Simulation summary

* As1 Ca2 Mg4 N3 (Cm), neutral lithium interstitial defect, 50-atom cell, chemical potentials of the pure elements: PBE formation energy E_f 0.6 eV
* ordered HfS1.5Te0.5 (P3m1), neutral missing sulfur atom (site 2 of 3), 24-atom cell, chemical potentials of the pure elements: PBE (remark: doubtful: it includes the strain energy of another functional's geometry) formation energy E_f 4.1 eV
* ordered Sc0.75In0.25N (R-3m), neutral missing indium atom, 32-atom cell, chemical potentials of the pure elements: PBE (remark: doubtful: it includes the strain energy of another functional's geometry) formation energy E_f 4.2 eV
* N5 Sc4 Y1 (C2/m), neutral missing scandium atom (site 2 of 2), 50-atom cell, chemical potentials of the pure elements: PBE formation energy E_f 8.9 eV
* Cd1 Mg2 O4 Zn1 (Pmm2), neutral missing zinc atom, 32-atom cell, chemical potentials of the pure elements: LDA (remark: doubtful: it includes the strain energy of another functional's geometry) formation energy E_f 4.8 eV
* rutile zinc fluoride (P42/mnm), neutral native fluorine interstitial, 24-atom supercell, F-rich conditions: r2SCAN formation energy E_f 1.2 eV
* GaBAsSb (R3m), neutral As vacancy, 28-atom cell, from the pure elements: PBE (remark: doubtful: it includes the strain energy of another functional's geometry) formation energy E_f 2.1 eV
* ordered In0.5Ga0.5Sb (P1), neutral gallium-on-antimony antisite (next to 3 Ga and 1 In), 36-atom cell, chemical potentials of the pure elements: r²SCAN+rVV10 (remark: doubtful: it includes the strain energy of another functional's geometry) formation energy E_f 1.3 eV
* B4 Cd1 Sn1 (Pmmm), neutral tin-on-cadmium antisite, 24-atom cell, chemical potentials of the pure elements: PBEsol formation energy E_f 0.2 eV
* Co1 Ni1 Si2 Ta2 (R3m), neutral cobalt-on-nickel antisite, 24-atom cell, chemical potentials of the pure elements: PET-OMat-S (machine-learned potential) formation energy E_f -0.9 eV
* Bi1 Sb1 Te3 (C2/m), neutral missing bismuth atom, 30-atom cell, chemical potentials of the pure elements: PBEsol+D3(BJ) (remark: doubtful: it includes the strain energy of another functional's geometry) formation energy E_f 2.6 eV
* NbMo2CN2 (P3m1), neutral N interstitial, 24-atom cell, from the pure elements: LDA (remark: doubtful: it includes the strain energy of another functional's geometry) formation energy E_f 2.0 eV
* GaAlAs2 (P2/m), neutral Al vacancy, 32-atom cell, from the pure elements: PBEsol formation energy E_f 2.2 eV
* H1 Na2 (P-3m1), neutral native hydrogen interstitial, 27-atom supercell, H-rich conditions: PET-OMAD-S (machine-learned potential) formation energy E_f 0.0 eV
* Al3 As5 Ga3 Sb1 (P3m1), neutral missing gallium atom (site 3 of 3), 36-atom cell, chemical potentials of the pure elements: PBE+D3(BJ) (remark: doubtful: it includes the strain energy of another functional's geometry) formation energy E_f 3.5 eV
* Sr2CaO3 (P-3m1), neutral Ca-on-Sr antisite, under -2.4% of biaxial strain in the (0001) plane ({111} on the underlying cubic axes), 24-atom cell, from the pure elements: r2SCAN (remark: doubtful: it includes the strain energy of another functional's geometry) formation energy E_f -0.4 eV